First-principles data

According to HSE, Ag2AlGaS2Te2 (C2) has an energy relative to the composition-weighted average of AgGaSTe and AgAlSTe in their I212121 forms of 0.583 meV atom⁻¹.